Simulation summary

Formula & System & Functional & Remark & Site-projected s spin magnetisation (PAW sphere) [electrons] & p-orbital spin population in the atom's PAW sphere [electrons] & d contribution to the atomic spin moment inside the PAW sphere [electrons] \\
\hline
a-InGaZnO₄ & Zn atom (neighbours O at 1.86, 1.87, 2.13 and 2.16 Å; nearest metal In at 2.87 Å; 2.88 Å from the defect) at an O vacancy holding two H (charge +1; as two H on metals; the missing O was bonded to 1 Ga and 2 Zn; nearest metals Zn at 1.7 Å, Zn at 2.6 Å, Ga at 3.5 Å, Zn at 3.5 Å and Zn at 3.5 Å) & r2SCAN & a learned potential made the glass; this form is never the stable one in HSE06 & -0.001 & 0.000 & 0.004 \\